{"compound": "(31-44) boundary between twin-related grains of WC-type TaN", "method": "DFT-r2SCAN", "remark": "not checked against measurements; a lower structure may exist", "grain-boundary energy γ_GB [J m⁻²]": 3.361, "V_xs/A [Å]": 0.48}